DFT results

| formula | system | method | remark | stable charge with the Fermi level at the VBM of Al0.25Ga0.75N [e] | stable charge with the Fermi level at the CBM of Al0.25Ga0.75N [e] |
|---|---|---|---|---|---|
| Al_Si defect near the interface of SiO₂ with the polar faces of Al₀.₂₅Ga₀.₇₅N | a-SiO₂/Al₀.₂₅Ga₀.₇₅N(000-1) N-face, interface 2, 1.9 Å into the a-SiO₂, site bonded to 1 N and 3 O | r2SCAN | one site in one model; shallow levels aren't counted; includes a wider rearrangement of the stack | 1 | -1 |
| an N vacancy near the interface of Si3N4 on the polar faces of Al0.25Ga0.75N | 5.9 Å into the Al0.25Ga0.75N from interface 2, the N face, (000-1), of Al0.25Ga0.75N against Si3N4, at a site bonded to 2 Al + 2 Ga | HSE06 | one site in one model; shallow levels aren't counted | 1 | -1 |